Computed values

compound, symmetry, functional, remark, result
tetragonal Ti5NiPd4, P4/mmm, DFT (r2SCAN), -, nearest-neighbour Ti–Ni distance 2.60 Å; nearest-neighbour Ti–Pd distance 2.78 Å
CuAuSb, P4/nmm, DFT (r2SCAN), -, Drude plasma energy ħΩ_p 7.10 eV; √⟨v_F²⟩ 9.70 ×10⁵ m/s; ρλ 10.1 ×10⁻¹⁶ Ω m²; lowest Drude plasma frequency 6.56 eV; largest intraband plasma frequency 7.35 eV; ρλ product along the best axis 9.70 ×10⁻¹⁶ Ω m²
monoclinic Ti2Cr4C3As3, C2/c, DFT (r2SCAN), -, DOS at EF 0.33 per eV per atom
La2Pt4ZnGa3, P-4m2, DFT (r2SCAN), -, occupation n_3d per Zn atom 10; barycentre of the filled part of the Zn 3d band referenced to the Fermi energy -7.42 eV; occupation n_4s per Ga atom 1.2; barycentre of the filled part of the Ga 4s band referenced to the Fermi energy -6.93 eV; occupation n_4p per Ga atom 2.2; barycentre of the filled part of the Ga 4p band referenced to the Fermi energy -3.35 eV
monoclinic C3H5N3S, P2_1/c, r²SCAN+rVV10, -, nearest-neighbour H–N distance 1.03 Å; nearest-neighbour C–H distance 1.09 Å; nearest-neighbour C–N distance 1.29 Å; nearest-neighbour C–S distance 1.75 Å
monoclinic CsFe2Br8, C2/m, hybrid DFT (HSE06), -, calculated Eg 0.00 eV
HfRhPdPt, Pmmm, DFT (r2SCAN), -, occupation n_5d per Pt atom 8.9; barycentre of the filled part of the Pt 5d band referenced to the Fermi energy -3.54 eV
hexagonal Gd2Be2GeSi, P-6m2, DFT (r2SCAN), -, net magnetic moment μ 2.55 μB/atom
CaAg2V4O12, P4/nbm, DFT (r2SCAN), -, mn* parallel to the (001) plane 7.7 m₀; electron effective mass along the c axis 5.3 m₀
tetragonal SrAgAl3, I4mm, DFT (r2SCAN), "metallic, and in good metals electrons carry most of the heat", bulk/shear modulus ratio 1.69; longitudinal sound velocity vL 5.21 km/s; transverse speed of sound 3.00 km/s; average speed of sound 3.33 km/s; θ_Debye 355 K; minimum lattice thermal conductivity 0.80 W/m-K
La5PdTe4, I4/mmm, r²SCAN+rVV10, -, ⟨V_Bader⟩(La) 24.6 Å³; ⟨V_Bader⟩(Pd) 36.6 Å³; ⟨V_Bader⟩(Te) 41.7 Å³
cubic La4GaSe3, Pm-3m, r²SCAN+rVV10, -, DOS at EF 0.29 per eV per atom